We ran r2SCAN on a (102)-oriented surface of triclinic vanadium oxide V6O11 in P-1, No. 2 (top layer half a layer of O, then half a layer of O and 2 O) and found that its surface energy is 1.1 J/m².
We ran HSE06 on a (310)-oriented surface of tetragonal titanium tantalum oxide TiTaO4 in I41md, No. 109 (top layer 2 O, then 2 O, TiTa and 2 O, from the bulk band edges) and found that its electron affinity is 3.5 eV.